Computed values

monoclinic TlScTe3 in P21/c by r²SCAN → magnetization M 0.00 μB per atom
orthorhombic BrCl in Cmcm by r2SCAN+D4 → mean atomic volume 29.3 Å^3/atom